Computed values

Within HSE06, O vacancy in HfO2 [P42/nmc] (remark: further charges may be stable) is found to have a transition level (2+/0) above E_v of 4.71 eV and a transition level (2+/0) below E_c of 1.66 eV.
Within r²SCAN, the intermetallic Sr3AuSn3(001) surface [C2/m] (outermost layer SrAu, subsurface Sn) is found to have a work function of 2.86 eV.
Within r2SCAN with HSE06 band edges, the v_Zn defect in zinc indium gallium oxide ZnInGaO4 [Cmcm] (at the allowed chemical potentials that minimize its formation energy) is found to have a formation energy E_f of the defect with charge +2 for a Fermi level at the top of the valence band of 2.99 eV, a formation energy E_f of the defect with charge +1 for a Fermi level at the top of the valence band of 3.58 eV, a formation energy E_f of the defect with charge 0 for a Fermi level at the top of the valence band of 3.53 eV, a formation energy E_f of the defect with charge -1 for a Fermi level at the top of the valence band of 4.81 eV and a formation energy E_f of the defect with charge -2 for a Fermi level at the top of the valence band of 6.54 eV.
The random-alloy phase of AgInxGa1−xSe2 (x = 0.75) [I-42d] was studied in r2SCAN+rVV10, where its mixing energy equals 2.2 meV atom⁻¹, its interaction parameter Ω equals 0.046 eV per shared site, its theoretical density equals 5.73 g/cm³ and its V/V_Vegard − 1 equals -0.1 %.
A neutral O vacancy in Zn4V2O9 [P21] (site 2a at 0.22 0.54 0.23, O-rich) was studied in r²SCAN, where its unrelaxed E_form equals 4.67 eV and its change in net magnetic moment equals 0.0 μ_B.
Within r²SCAN, electron self-trapping in scandium tungsten oxide Sc6WO12 [R-3] is found to have an E_ST of 0.81 eV, a level position below the CBM of 1.72 eV and a lattice distortion energy of 0.91 eV.
Interstitial copper (Cu_i) diffusion in copper indium gallium telluride Cu2InGaTe4 [I-42m] (ion charge: 1, path: the easiest) was studied in HSE06 on a learned potential's paths, where its migration energy equals 0.23 eV.
the ilmenite-type CdSnO3(01-12) surface (outermost layer O, subsurface O and Cd, from the bulk band edges) was studied in HSE06, where its E_vac − E_CBM equals 4.71 eV.
The (101) surface plane of calcium palladium silver germanide CaPdAgGe2 [I-4m2] (outermost layer a half layer of Ca, subsurface Pd and, on the other side, outermost layer a half layer of Ca, subsurface Ag) was studied in r²SCAN, where its surface energy averaged over both terminations equals 0.97 J/m^2 and its mean surface stress (f_xx + f_yy)/2 (tension positive) equals 0.6 N/m.
Ga on Zn's site in CuZn2GaS4 [I-42m] (in the growth that favours it most) was studied in r2SCAN with HSE06 band edges (remark: further charges may be stable), where its ΔH_f (E_F = E_VBM + E_g/2) equals 0.30 eV.
The (010) surface of Ca4Ni4Ge3 [Cmcm] (ending in 2 Ca over half a plane of Ca, Ge and 2 Ni) was studied in r²SCAN, where its work function equals 2.56 eV.
Within r²SCAN, the (10-10) surface of CaGa2As2 [P63/mmc] (ending in Ga (out of GaAs) over As (out of GaAs) and Ca, from the bulk band edges) is found to have an E_vac − E_CBM of 2.66 eV.
Within r²SCAN, the Hf2ON2(112) surface [I4/mmm] (outermost layer Hf, subsurface ON2, from the bulk band edges) is found to have an E_vac − E_CBM of 0.46 eV.
Within r²SCAN, N on O's site next to a vacancy of Mg in MgO [Fm-3m] (remark: N_O–v_Mg can rearrange into a lower defect) is found to have a metastable donor level (+/0) above E_v of 1.62 eV and a metastable acceptor level (0/−) above E_v of 0.55 eV.
Within r²SCAN, the intermetallic HfV2(001) surface [I4_122] (outermost layer a half layer of V, subsurface Hf) is found to have a Δz of surface V (positive away from the slab center) of -0.15 Å.
Within r²SCAN, the (0001) surface plane of manganese indium chromium selenide Mn2InCr3Se8 [R-3m] (outermost layer a half layer of In, subsurface Mn, from the bulk band edges) is found to have an E_vac − E_CBM of 4.99 eV.
Within r2SCAN+rVV10 with HSE06 band edges, the S_Se defect in SrTeSe2 [Pm] (2c site at fractional coordinates (0.51, 0.25, 0.14), growth optimized for forming this defect) is found to have a ΔH_f (E_F = E_VBM + E_g/2) of 0.13 eV.
Within r2SCAN+rVV10, Ba6Pd2Cu [C2/m] is found to have an exfoliation energy (E_exf) of 32.4 meV/Å², an energy of exfoliation of 199 meV atom⁻¹, a Fermi-level DOS of the isolated layer of 0.87 per eV per atom, a monolayer WF of 2.52 eV and a monolayer total magnetic moment of 0.80 μB per formula unit.
Within r²SCAN, hole self-trapping in sodium zinc phosphide NaZnP [P4/nmm] (remark: no self-trapped carrier was found) is found to have an E_ST of 0.00 eV.
Within HSE06, the v_Sr defect in SrCF [C2/m] (remark: further charges may be stable) is found to have a transition level (2+/0) above E_v of 2.77 eV, a transition level (2+/0) below E_c of 2.25 eV, a transition level (0/2−) above E_v of 3.90 eV and a transition level (0/2−) below E_c of 1.12 eV.
Al vacancy in InGaAlSb3 [Imm2] (in the growth that favours it most) was studied in r2SCAN+rVV10 with HSE06 band edges, where its formation energy E_f of the defect with charge -1 for a Fermi level at the top of the valence band equals 2.37 eV, its formation energy E_f of the defect with charge -2 for a Fermi level at the top of the valence band equals 2.68 eV and its formation energy E_f of the defect with charge -3 for a Fermi level at the top of the valence band equals 3.25 eV.
Within r2SCAN with HSE06 band edges, Eu on K's site in K2Sn(NH2)6 [R-3] (in equilibrium with the phases into which the crystal would decompose) (remark: further charges may be stable) is found to have a formation energy E_f of the defect with charge +2 for a Fermi level at the top of the valence band of -3.20 eV, a formation energy E_f of the defect with charge +1 for a Fermi level at the top of the valence band of -2.30 eV and a formation energy E_f of the defect with charge 0 for a Fermi level at the top of the valence band of 1.37 eV.
Within r2SCAN+rVV10, the (001) surface plane of silver copper tin selenide Ag2CuSnSe4 [I-4] (outermost layer 2 Se, subsurface AgSn) is found to have a work function of 5.08 eV.
Within r²SCAN, the yttrium carbide Y3C4 [P4/mnc] is found to have a C–C nearest-neighbor distance of 1.30 Å and a minimum Y–C interatomic distance of 2.35 Å.
Within r²SCAN, the (001) surface plane of magnesium vanadium nitride Mg4VN4 [P-1] (outermost layer a half layer of Mg, subsurface N, from the bulk band edges) is found to have an E_vac − E_CBM of 3.05 eV.
Within DD-RSH-CAM, the v_As defect in potassium aluminum arsenide K3Al2As3 [P2_1/m] (reduced coordinates (0.67, 0.25, 0.26), position 2e) (remark: further charges may be stable) is found to have a double acceptor level (−/2−) above E_v of 2.40 eV and a double acceptor level (−/2−) below E_c of 0.08 eV.
Within r2SCAN+rVV10, the nickel palladium selenide NiPd3Se8 [C2/m] is found to have an exfoliation energy (E_exf) of 29.7 meV/Å², an energy of exfoliation of 117 meV atom⁻¹, a monolayer ionization potential of 5.56 eV and an electron affinity (EA) of a single layer of 4.96 eV.
the SrCaMgSbP(010) surface [Cmc2_1] (outermost layer Sr, subsurface P, from the bulk band edges) was studied in HSE06, where its E_vac − E_CBM equals 1.19 eV.
The Si_Ga defect in Ga4As3P [P-43m] was studied in HSE06, where its donor level (+/0) above E_v equals 1.67 eV and its donor level (+/0) below E_c equals 0.00 eV.
Within r²SCAN, the (101) surface plane of hafnium nickel silicide HfNi2Si2 [I4/mmm] (outermost layer a half layer of Hf, subsurface Ni) is found to have a work function of 4.00 eV.
Within HSE06, the v_Si defect in gittinsite (CaZrSi2O7) (remark: further charges may be stable) is found to have a triple donor level (3+/2+) above E_v of 1.13 eV, a triple donor level (3+/2+) below E_c of 5.46 eV, a transition level (2+/0) above E_v of 2.16 eV, a transition level (2+/0) below E_c of 4.44 eV, a transition level (0/2−) above E_v of 2.71 eV and a transition level (0/2−) below E_c of 3.89 eV.
Within r2SCAN+rVV10, the strontium aluminum arsenide Sr3Al2As4 [C2/c] is found to have a minimum Al–As interatomic distance of 2.46 Å and a minimum Sr–As interatomic distance of 3.06 Å.